DFT results

GeSiN2O(0 0 1) (P2_1), film thickness 9.6 Å | MACE-MPA-0 (machine-learned potential) | surface formation energy 1.41 J/m²
Mo, (111) thin film, t ≈ 13 Å, outermost Mo atoms replaced with Au | DFT (PBE) | work function φ 4.71 eV
Cd2SSe(1 1 0) (P4/mmm), film thickness 8.3 Å | DFT (PBEsol) | surface formation energy 0.34 J/m²
CuCo2S4 (I4_1/amd), gallium atom occupying a copper lattice site, site fraction 1/4 | PET-MAD-S 1.6 (machine-learned potential) | substitutional energy -0.85 eV
HfZrTi2Si8 (Cm), Nb substituting for Ti, 1 in 4 | DFT (PBEsol) | D(E) averaged from about 0.4 eV below to about 0.4 eV above EF 0.327 states/eV per atom
ZrN(10-10) (P6_3/mmc), film thickness 8.2 Å | r2SCAN meta-GGA | work function φ 3.97 eV [experiment: ZrN (Fm-3m): work function = 3.9 eV]
Sb2Te3 (R-3m), neutral antimony vacancy, (0001) biaxial strain ε = -1%, 35-atom cell, Sb-rich limit | PBE+D3(BJ) (remark: doubtful) | defect formation energy 1.22 eV
HfPdSi(0 1 0) (Pnma), film thickness 3.9 Å | DFT (PBE) | surface formation energy 1.89 J/m²
Cu2InAlO4 (C2/m) | DFT (PBEsol) | computed Eg (direct) 1.147 eV
MnFe3 (Cmmm) | DFT (PBE) | a 2.806 angstrom | unit-cell edge length b 3.990 angstrom | c 8.044 angstrom | volumetric mass density 8.204 g cm⁻³ | mean distance to the closest neighbouring atom 2.439 angstrom | minimum atomic pair distance r_min 2.439 angstrom
TiS3, neutral Ti vacancy in a sheet, 32-atom cell | HSE06 hybrid DFT | computed max. energy gap near EF 0.614 eV | computed energy separation between the highest filled and lowest empty states 0.212 eV
AlB3N4, two-dimensional crystal | PET-OMAD-S (machine-learned potential) | E_form -0.99 eV atom⁻¹
PbSnSTe (R3m), bismuth atom occupying a tellurium lattice site, site fraction 1/7 | DFT (PBE) (remark: doubtful) | substitutional energy 1.48 eV
W3MoS4Te4 (P3m1), neutral sulfur-on-tungsten antisite defect (site 2 of 3), relative to the pure elements, supercell of 36 atoms | PBE+D3(BJ) | defect formation energy 3.59 eV
α-cristobalite SiO2 (P41212), neutral Si vacancy, 24-atom cell | DFT (PBEsol) | total spin moment per cell 3.999 μB
SrCaF4(11-20) (R-3m), film thickness 5.9 Å | DFT (PBEsol) | mean distance to the closest neighbouring atom 2.322 angstrom | film thickness measured between the outermost atomic centers 4.018 angstrom | minimum atomic pair distance r_min 2.245 angstrom
InGaTe5(1 0 0) (I-4), film thickness 11.9 Å | DFT (PBEsol) | electron affinity 4.38 eV
NiS2 (Pnma) | DFT (PBE) | a 9.306 angstrom | unit-cell edge length b 3.618 angstrom | c 5.539 angstrom | volumetric mass density 4.374 g cm⁻³ | mean distance to the closest neighbouring atom 2.165 angstrom | minimum atomic pair distance r_min 2.104 angstrom [experiment: NiS2 (Pa-3): density = 4.435 g/cm³ (300 K)]
In2AlP2Sb(0 1 0) (Imm2), film thickness 4.2 Å | DFT (PBEsol) | surface formation energy 0.54 J/m²
Al4PAs3 (Pmm2), neutral arsenic-on-aluminum antisite defect (next to 2 As and 2 P), relative to the pure elements, supercell of 32 atoms | PET-OMat-S (machine-learned potential) | defect formation energy 2.25 eV
PtPdGeSi(1 0 0) (Pmn2_1), film thickness 7.2 Å | DFT (PBE) | D(E) averaged from about 0.2 eV below to about 0.2 eV above EF 0.447 states/eV per atom
Na2MgMn3O8 (R-3m) | HSE03 | maximum site-projected spin moment 2.732 μB
Y4As2Se3 (P-6m2) | r2SCAN meta-GGA | E_form -1.69 eV atom⁻¹
SbBr3 (R-3), sheet, 4 layers | r2SCAN+D3(BJ) | electron affinity 3.93 eV